Simulation summary

PET-OMat-S (machine-learned potential) run on intermetallic PbLi₂Sn [Fm3̄m], (110) surface plane, 5.0 Å thick film finished: specific surface energy = 0.40 J/m^2
rev-vdW-DF2 run on CdPbSeTe [R3m], (112̄0) surface plane, 6.4 Å thick film finished: calculated lowest direct bandgap = 1.777 eV